Within DFT (PBEsol), Cu3Ag3Sn2 (space group P21/m) ((2+2) SL) is found to have a V/N of 16 Å3/atom. Zr2CuRh (space group Cmmm) ((2+2) SL) was studied in DFT (PBEsol), where its electronic DOS in a window of about ±0.4 eV centered on the Fermi energy equals 0.901 states/eV per atom, its spin polarization around the Fermi energy equals -0.18 % and its largest on-site spin moment equals 0.021 μB. Within r2SCAN meta-GGA, HfTiInGa (space group P4mm) is found to have a V/N of 18 Å3/atom. Sn2Ge2SeSTe2 (space group Pc) ((2+2) SL) was studied in DFT (PBEsol), where its enthalpy of formation equals -0.3 eV per atom. Within mBEEF, Ag4InGa (space group Amm2) ((1+1) SL) is found to have an electronic DOS in a window of about ±0.4 eV centered on the Fermi energy of 0.268 states/eV per atom. Cu3FeSe4 (space group P-43m) was studied in DFT (PBEsol), where its incompressibility equals 36 GPa. Within WC, ScAlTe2 (space group P-3m1) ((4+4) SL) is found to have an electronic DOS in a window of about ±0.4 eV centered on the Fermi energy of 0.515 states/eV per atom. ZrCd6 (space group Fm-3m) was studied in HSE06 hybrid DFT, where its enthalpy of formation equals 0.0 eV per atom.